Calculated properties

When the dissociation of gaseous Cr(C$_{6}$H$_{6}$)(CO)$_{2}$ into Cr(C$_{6}$H$_{6}$)(CO) and CO is calculated with B2GP-PLYP-D3(BJ)//ωB97X-D3(BJ) (remark: not checked against measurements; a ground state's spin is unsure; spin-contaminated), the bond dissociation energy D_0 is 1.57 eV. We ran CCSD(T)//ωB97X-D3(BJ) on the gas-phase dissociative ionization e⁻ + ZnMePh → ZnPh⁺ + CH3 + 2 e⁻ (remark: not checked against measurements) and found that its E$_{th}$ (thermochemical, 0 K) is 10.33 eV. When an ordered monolayer of the alkyne C10H18 (Ge-H* + R-C≡CH → Ge-CH=CHR*, R = octyl) on H-terminated Ge(111) (one H per surface Ge atom) is calculated with BEEF-vdW on rev-vdW-DF2 geometries (remark: not checked against measurements; a small difference, which magnifies errors), the differential reaction energy per molecule from 3.61 to 4.81 molecules/nm² (negative = favorable) is -2.3 eV. We ran HSE06 ΔSCF on r²SCAN+rVV10 geometries on an O atom (bonded to H and C, and to Zr of the surface; donating an H bond to O) of intact adsorbed EtCOOH on bare ($\bar{1}$11) surface of monoclinic ZrO$_{2}$ (coverage 0.75 per nm²) (remark: not checked against measurements; at best metastable, as a reacted form is lower; a bond of the surface opens) and found that its core-level O 1s binding-energy shift (relative to O bonded to H and C in gaseous EtCOOH) is -2.44 eV. We ran HSE06 ΔSCF on r²SCAN geometries on an In atom (with a share of the trapped electrons; neighbours O at 2.06, 2.14 and 2.16 Å; nearest metal Ga at 2.66 Å; 1.77 Å from the defect) at an O vacancy with one H 2.3 Å away (charge -1; as H on metal; the missing O was bonded to 1 In, 1 Ga and 1 Zn; the metals nearest to the vacant site are Ga at 1.6 Å, In at 1.8 Å, Zn at 2.6 Å, Zn at 2.9 Å and Ga at 3.4 Å) in amorphous indium gallium zinc oxide with an atomic ratio of In:Ga:Zn = 2:1:1 (remark: not checked against measurements; a learned potential made the glass; metals trap two of the electrons, and in HSE06 such forms are almost never as stable as charge +1; without the cell's charged background, about 0.2 eV higher per unit of positive charge) and found that its In 3d binding energy relative to the average for indium in the defect-free film is -0.46 eV. We ran GGA-PBEsol on Pt/Hf(0001) (single adatom, B step, triangular microfacet) (remark: the same calculation in r2SCAN+rVV10 missed its lab check on barriers) and found that its upper-terrace diffusion barrier (hopping) is 0.325 eV, its hop barrier for an adatom attached at the step's foot, moving along the step is 0.193 eV, its E$_{a}$ for step descent by hopping (initial state at the upper step edge) is 1.557 eV, its ES barrier for descent by hopping, E$_{saddle}$(step) − E$_{saddle}$(terrace) is 1.197 eV, its E$_{ex}$ for descent of the step (from the upper edge) is 0.679 eV and its Ehrlich–Schwoebel barrier for exchange (step-descent saddle energy minus terrace saddle energy) is 0.319 eV. We ran r²SCAN on Ti on Ga's site next to Zn on Ga's site in β-Ga2O3 (C2/m) (in its lowest form at each charge) (remark: the supercell may bias an open shell's anisotropy; not checked against measurements) and found that its lowest eigenvalue of the elastic dipole tensor in charge state -1, with the Fermi level at the VBM (positive for lattice expansion) is 6.5 eV, its median eigenvalue of P$_{ij}$ for q = -1 and E$_{F}$ = E$_{v}$ (positive = lattice expansion) is 7.3 eV and its elastic dipole tensor, max. principal value (q = -1, E$_{F}$ at VBM, > 0 for expansion) is 8.5 eV. We ran GGA-PBEsol on a random distribution of Cu on the Ta sublattice of Ta (tantalum) (No. 229) (6.0 per 100 lattice sites) and found that its typical Cu–Cu NN distance is 3.62 angstrom, its typical separation of Cu from its nearest Ta neighbour is 2.76 angstrom and its typical Ta–Ta NN distance is 2.80 angstrom. When the gas-phase dissociative electron attachment e⁻ + Ru(NH2)(hfac)(CO)2 → Ru(NH2)(hfac)(CO)⁻ + CO (hfac: hexafluoroacetylacetonato) is calculated with ωB97M-V//ωB97X-D3(BJ) (remark: not checked against measurements), the E$_{th}$ (thermochemical, 0 K) is -0.98 eV. When the band of the O-H stretch of hydrogen-bonded OH bonded to In and Zn (one mode per cell) at the reacting site before the step O-H* + O-SiH2(NHtBu)* → (O)2SiH2* + tBuNH2 (earlier: SiH2(NHtBu)2 binds at O-H and loses NHtBu as tBuNH2) on amorphous InGaZnO4 with 6.9 OH per nm² (1.2 nm² cell) is calculated with GGA-PBEsol (remark: not checked against measurements; one small patch, and a learned potential made the glass; rough, from few k-points), the in-plane infrared intensity I$_{x}$ + I$_{y}$ per cell is 730 km/mol. When a Zn atom (bonded to 4 O; 3.36 Å from the defect) at interstitial H (charge -1; as H on metal; nearest metals Zn at 1.8 Å, In at 2.0 Å, Zn at 2.6 Å, Ga at 2.8 Å and Ga at 2.9 Å) in amorphous indium gallium zinc oxide with an atomic ratio of In:Ga:Zn = 1:3:2 is calculated with HSE06 on r²SCAN geometries (remark: such values missed their lab check; a learned potential made the glass; usually not the lowest form at this charge), the nuclear quadrupole coupling constant C_Q of ⁶⁷Zn is 51.0 MHz. We ran rev-vdW-DF2//r²SCAN+rVV10 on the reaction Ti(tfac)4* + 4 H* (on O) → Ti vacancy holding 4 H + Ti(tfac)4(g) (tfac = trifluoroacetylacetonate) at a top Ti atom (originally bonded to 5 O) on bare anatase TiO$_{2}$ (101) slab (1.55 nm² cell) (remark: not checked against measurements; a state may be metastable; crowded by its periodic images) and found that its ΔE$_{des}$ of the etch product is 2.60 eV. When a van der Waals stack of two oppositely oriented CdI$_{2}$ monolayers in the AbC AcB arrangement (sites lettered from the bottom, anions in capitals) is calculated with optB86b-vdW (remark: not checked against measurements), the potential step (top vacuum minus bottom vacuum) is 7.2 mV, the frequency of the shearing vibration between rigid layers is 11.9 1/cm, the LB mode frequency (rigid-layer approximation) is 22.5 1/cm and the difference in mean electrostatic potential at the atomic sites (upper layer minus lower) is 8.4 mV. When the band of the Si-O stretch of OH bonded to Si and Zn (one mode per cell) at the reacting site before the step Zn-O-H* + Hf(NMe2)4 → Zn-O-Hf(NMe2)3* + HNMe2 (earlier: ZnMe2 binds at O-H and loses Me as CH4, then H2O replaces the grafted group's Me with OH, releasing CH4) on α-cristobalite SiO2(101) with 4.9 single silanols per nm² (1.6 nm² cell) is calculated with r²SCAN+rVV10, the bond length averaged over the stretching bonds is 1.658 angstrom and the longitudinal Cartesian force constant between the bonded atoms is 21.8 eV/Å². When a rearranged form of fluorinated monoclinic HfO2(-111), with F, after adsorbing 0.8 HF per nm² (1.31 nm² cell) is calculated with rev-vdW-DF2//r²SCAN+rVV10 (remark: a rebuilt layer, which a real surface needn't reach), the vacuum level shift relative to the unmodified surface, referenced to the electrostatic potential deep in the slab is -0.34 eV. When a Ga atom (bonded to 4 O; 3.62 Å from the defect) at an O vacancy holding one H (charge -1; as H on metal; the missing O was bonded to 1 In, 1 Ga and 1 Zn; nearest metals Ga at 1.8 Å, Zn at 1.9 Å, Zn at 2.5 Å, In at 2.7 Å and Ga at 3.6 Å) in amorphous In-Ga-Zn oxide (In:Ga:Zn = 2:1:2) is calculated with HSE06 on r²SCAN geometries (remark: such values missed their lab check; a learned potential made the glass; it may ionize in a larger cell; metals trap two of the electrons, and in HSE06 such forms are almost never as stable as charge +1), the ⁷¹Ga NMR quadrupolar coupling parameter C_Q is 18.0 MHz. When the gas-phase ligand exchange SiH3N(CH3)2 + Si(CH3)3(N(CH3)2) → SiH2(N(CH3)2)2 + SiH(CH3)3 is calculated with transition-state theory with Eckart tunneling on ωB97M-V//ωB97X-D3(BJ) (remark: not checked against measurements; part of the path wasn't followed, so the barrier may be higher), the decadic logarithm of the fraction of reactive collisions in the infinite-pressure limit at 100 °C is -22.7, the decadic logarithm of the fraction of reactive collisions in the infinite-pressure limit at 200 °C is -19.6, the decadic logarithm of the fraction of reactive collisions in the infinite-pressure limit at 300 °C is -17.6 and the decadic logarithm of the fraction of reactive collisions in the infinite-pressure limit at 400 °C is -16.1. When the complex formed by nitrogen incorporated on the phosphorus sublattice and zinc incorporated on the gallium sublattice in GaP (gallium phosphide) (charge -1, C3v symmetry, local vibrational mode: the highest of 2, 2-fold degenerate) is calculated with r²SCAN, the harmonic ¹⁴N → ¹⁵N isotope shift for the defect N atom is -16.3 1/cm. When the elementary step CH$_{3}$OH(ad) → CH$_{3}$O(ad) + H(ad) on acac-modified Rh(111) (ligand density 1.9 nm⁻²) (1.57 nm² cell, acac: acetylacetonate) is calculated with harmonic transition-state theory on rev-vdW-DF2 (remark: this method missed its lab check on clean surfaces' barriers; the barrier may be too high, as the path starts above the reactants' lowest state; any barrier to entering the layer is left out), the log10 of the reactive sticking probability at 300 °C, assuming no blocking by the layer is -3.4. When a Ga atom (bonded to 5 O; 4.00 Å from the defect) at interstitial H (charge +1; as a hydroxyl; nearest metals Ga at 2.4 Å, Ga at 2.4 Å, Ga at 2.8 Å, Ga at 3.0 Å and Ga at 3.1 Å) in gallium zinc oxide (amorphous, 5 Ga per 1 Zn) is calculated with r²SCAN (remark: not checked against measurements; a learned potential made the glass; without the cell's charged background, about 0.2 eV higher per unit of positive charge; with the core hole its sign may differ), the Ga 1s XPS binding energy shift (initial-state approximation) referenced to the mean of all Ga sites in the defect-free film is -0.08 eV and the defect-induced initial-state shift in the Ga 1s binding energy of the same atom is 0.13 eV. When the band of the in-plane vibration of H bonded to three Mo (mixed with the up-and-down vibration of H bonded to three Mo; the higher in wavenumber of 2 such; one mode per cell) at the reacting site before the step C5H5* + H* → CpH (earlier: CpH dissociates at a bond to H) on bare molybdenum (110) substrate (1.1 nm² cell) is calculated with r²SCAN+rVV10 (remark: not checked against measurements), the IR intensity per cell with the field normal to the surface is 0.2 km/mol. We ran HSE06 on r²SCAN geometries on an In atom (with a share of the trapped electrons; neighbours O at 2.13, 2.22, 2.25 and 2.27 Å; nearest metal In at 3.02 Å; 1.81 Å from the defect) at an O vacancy (charge 0; the missing O was bonded to 3 In; nearest metals In at 1.8 Å, In at 1.9 Å, In at 2.2 Å, Zn at 3.4 Å and Zn at 3.5 Å) in indium zinc oxide (amorphous, 5 In per 1 Zn) (remark: such values missed their lab check, which had only other elements; a learned potential made the glass; it may ionize in a larger cell; includes a lasting rearrangement of the glass) and found that its nuclear quadrupole interaction constant C_Q(¹¹⁵In) is -162 MHz and its asymmetry η$_{Q}$ of the quadrupole coupling tensor is 0.29. When NaCl-type ZnO with Co substituting 8.33% of the cations (stress-free, one quasi-random Zn44Co4O48 cell) is calculated with HSE06 on r²SCAN+rVV10 geometries (remark: the same calculation in r2SCAN+rVV10 missed its lab check; a structure has almost no gap, so the k-mesh may be too coarse), the energy difference from the wurtzite phase, E − E$_{wurtzite}$ is 247.4 meV per formula unit. We ran r²SCAN+rVV10 on an O vacancy near the SiO$_{2}$/Si$_{0.75}$Ge$_{0.25}$(001) interface, Si$_{0.75}$Ge$_{0.25}$ coherently strained to Si (2.0 Å into the amorphous SiO2 from interface 1, total charge 0, reaction: Si-Si + NH3 → Si-NH2 + H-Si) (remark: one path at one site in one model; an end point may not be fully relaxed; may include a change elsewhere in the stack; the path dips below its end; not checked against measurements) and found that its FS energy referenced to the separated reactants, neutral site and gas-phase NH$_{3}$ is -0.42 eV. We ran r²SCAN on r²SCAN+rVV10 geometries on a surface Cu atom (bonded to 8 Cu, and to Ru of the adsorbate; level with the adsorbate-free surface's top heavy atom; one of 3 alike) beside intact adsorbed Ru(EtCp)2 on bare Cu(100) slab (coverage 0.99 per nm²) (remark: partly dissociated, with a bond stretched by over 18%) and found that its Cu Bader charge (ground state) is 0.05 e and its QTAIM charge of Cu in the presence of the core hole, including the hole's charge is 0.55 e. When zinc blende GaN with Be on 8.33% of the cation sites and Si on 8.33% of the cation sites (stress-free, one quasi-random Ga40Be4Si4N48 cell) is calculated with r²SCAN+rVV10, the mean net Bader charge of Ga is 1.65 e, the mean net Bader charge of Si is 3.14 e, the mean net Bader charge of Be is 1.73 e and the mean net Bader charge of N is -1.78 e. We ran LAK on r²SCAN geometries on an In atom (neighbours O at 2.08, 2.15, 2.19, 2.42 and 2.61 Å; H at 1.75 Å; nearest metal Ga at 2.99 Å; 1.75 Å from the defect) at interstitial H (charge -1; as H on metal; nearest metals In at 1.7 Å, Ga at 1.8 Å, Ga at 2.5 Å, Zn at 3.1 Å and Ga at 3.4 Å) in amorphous indium gallium zinc oxide with an atomic ratio of In:Ga:Zn = 1:2:1 (remark: such values missed their lab check, which had only other elements; a learned potential made the glass; usually not the lowest form at this charge; includes a lasting rearrangement of the glass) and found that its nuclear quadrupole interaction constant C_Q(¹¹⁵In) is -409 MHz and its asymmetry η$_{Q}$ of the quadrupole coupling tensor is 0.77. We ran rev-vdW-DF2 on cyclo[CH(SiI$_{2}$)CHCHCHCH]* → (Cp)* + SiI$_{2}$* on the Sc/Si-terminated ScSi(010) surface (axes c < a < b) (remark: a reactant or product has no intact minimum; further bonds break past the saddle) and found that its length of the breaking Si-C bond in the transition state is 2.80 angstrom, its magnitude of the TS imaginary frequency with the slab atoms held fixed is 121 1/cm, its q$_{ads}$(TS), net Bader charge is -1.31 e and its ZPE difference between transition state and initial state is 0.04 eV. We ran HSE06 on r²SCAN geometries on MgZnO$_{2}$ in space group Pmc2₁ doped to 1.3×10²¹ cm⁻³ with Ge on the Mg sublattice (6.25% of sites) (ordered alloy, periodic array of neutral dopants, at the undoped r2SCAN lattice, no spin-orbit coupling) (remark: not checked against measurements; the conduction band edge is ill-defined) and found that its E(lowest split CBM level, doped) − E$_{CBM}$(undoped) is -2.112 eV, its spectral weight of the lowest sublevel of the split CBM is 21 %, its dopant-induced shift of the second-lowest CBM sublevel is 0.407 eV and its spectral weight carried by the second-lowest level arising from the conduction-band-edge splitting is 76 %. We ran HISS on an H interstitial near where HfO$_{2}$ meets the (110) face of GaAs (6.2 Å into the GaAs from interface 2, the lower (110) face of GaAs against HfO2, bonded to 1 As + 1 Ga at charge +1, bonded to 1 Ga at charge -1) (remark: one site in one model; a metastable level in HSE06; its depth differs with its charge; the same calculation in HSE06 missed its lab check) and found that its (+1/0) charge transition level above the VBM of GaAs is 1.48 eV. We ran HSE on Mg on Ga's site next to a vacancy of Ga in wurtzite GaN (P63mc) (net spin 1 μB at charge +1 and 0 μB at charge 0) and found that its configuration coordinate displacement ΔQ for the +1/0 transition is 1.86 amu^½ Å and its maximum ionic displacement between the +1 and 0 charge states is 0.14 angstrom. When the aqueous cleavage of the Si-N bond of Si(NH2)(OH)2-NHSiH3 (a cluster model of silicon nitride) by HO2⁻ (keeping its O-O bond) (3 further explicit waters, etchant at 1 mol/L, associative path) is calculated with PBE0-D3(BJ)/SMD//B3LYP-D4 (remark: this method missed its lab check), the Gibbs free energy of association of the separated reactants into the reactant complex at 25 °C is -6.3 kJ mol⁻¹, the Gibbs energy of activation Δ‡G for TS1 measured from the isolated reactants (formation of the Si-O bond, 25 °C) is 33.4 kJ mol⁻¹, the ΔG(INT1, adduct) at 25 °C relative to separated reactants is 18.4 kJ mol⁻¹, the ΔG‡(TS2, H transfer) measured from the separated reactants at 25 °C is 35.0 kJ mol⁻¹, the ΔG(separated reactants → adduct Int2) at 25 °C is 29.2 kJ mol⁻¹ and the relative Gibbs energy of TS3 (Si-N scission, 25 °C, separated reactants = 0) is 34.0 kJ mol⁻¹.